formula; space group; system; method; remark; result
fluorite-type PtSn2; -; Pb incorporated on the Pt sublattice, substitution level 1/8; PET-MAD-S 1.6 (machine-learned potential); -; substitution energy 3.0 eV
Pd6Ge2As; P-62m; (10-10) surface, 11.9 Å film; rMS-RPBEl; doubtful: it includes the strain energy of another functional's geometry; surface energy γ 1.3 J/m2
tetragonal Al2Ni2PtRu (110) surface; P4mm; slab thickness = 3.9 Å; DFT (r2SCAN); -; "avg. NN distance rNN 2.450 angstrom; separation of the film's two opposite outermost atomic planes 2.380 angstrom; min. internuclear distance 2.378 angstrom"
cubic GaRh3 (111) surface; Pm-3m; slab thickness = 8.8 Å; DFT (PBEsol); -; theoretical bandgap energy 0.0 eV